Calculated properties

| Formula | Space group | Case | Theory | Remark | Binding energy of interstitial Br to the vacancy (positive if they attract, without zero-point energy) [eV] | Binding energy of interstitial Br to the vacancy (positive if they attract, with zero-point energy) [eV] |
|---|---|---|---|---|---|---|
| orthorhombic TiSi2 | Cmcm | Br at a vacancy trap on the Ti sublattice, Br next to 8 Si | r²SCAN | not checked against measurements; the lowest interstitial has a host atom off its site, which may take a high barrier to reach | 3.08 | 3.08 |